Computed values

Compound & Symmetry & Functional & Result \\
\hline
CaPt4In6 & I-42m, tetragonal & DFT-r2SCAN & unscreened plasma energy of free electrons 2.83 eV; lowest plasmon 11.56 eV; sunlight absorbed by an opaque piece 51 %; daylight through a 10 nm film 18 %; width of hyperbolic range 0.00 eV; mean interband ε2 from 800 to 2500 nm 13 \\
Ni3RuB2 & C2/m, monoclinic & DFT-r2SCAN & unscreened plasma energy of free electrons 2.89 eV; least unscreened plasma energy over polarisations 2.19 eV; plasmonic quality −ε1/ε2 at 633 nm 0.37; sunlight absorbed by an opaque piece 39 %; daylight through a 10 nm film 29 %; width of hyperbolic range 0.00 eV \\
CaPt2In3 & Pn-3m & DFT-r2SCAN & unscreened plasma energy of free electrons 4.23 eV; lowest plasmon 12.06 eV; plasmonic quality −ε1/ε2 at 633 nm 1.1; sunlight absorbed by an opaque piece 29 %; daylight through a 10 nm film 41 %; mean interband ε2 from 800 to 2500 nm 55 \\
Ca2Mg3Au9 & C222, orthorhombic & DFT-r2SCAN & unscreened plasma energy of free electrons 5.00 eV; least unscreened plasma energy over polarisations 4.77 eV; plasmonic quality −ε1/ε2 at 633 nm 0.55; sunlight absorbed by an opaque piece 31 %; daylight through a 10 nm film 26 %; width of hyperbolic range 0.00 eV \\
La2Ni4AgP3 & P-4m2, tetragonal & DFT-r2SCAN & unscreened plasma energy of free electrons 3.28 eV; least unscreened plasma energy over polarisations 1.90 eV; lowest plasmon 14.99 eV; sunlight absorbed by an opaque piece 50 %; daylight through a 10 nm film 29 %; width of hyperbolic range 0.00 eV \\
La2RuRh4B4 & Fmmm, orthorhombic & DFT-r2SCAN & unscreened plasma energy of free electrons 2.64 eV; least unscreened plasma energy over polarisations 2.32 eV; lowest plasmon 12.87 eV; sunlight absorbed by an opaque piece 46 %; daylight through a 10 nm film 21 %; width of hyperbolic range 0.00 eV \\
Mg4PdGa & I422, tetragonal & DFT-r2SCAN & unscreened plasma energy of free electrons 5.82 eV; least unscreened plasma energy over polarisations 5.64 eV; lowest plasmon 12.04 eV; plasmonic quality −ε1/ε2 at 633 nm 1.1; sunlight absorbed by an opaque piece 22 %; daylight through a 10 nm film 25 % \\
CsYbSe2 & P63/mmc, hexagonal & r²SCAN+rVV10 & unscreened plasma energy of free electrons 1.16 eV; lowest plasmon 13.62 eV; sunlight absorbed by an opaque piece 83 %; daylight through a 10 nm film 92 %; mean interband ε2 from 800 to 2500 nm 2.8 \\